Simulation summary

Crystal & Symmetry & Method & ΔH$_f$ [eV/atom] \\
\hline
ZnFe7N2 & I4/mmm & PET-OMat-S (machine-learned potential) & 0.0 \\
CuSnP$_2$ & I$\bar{4}$2d, tetragonal & r2SCAN & -0.1 \\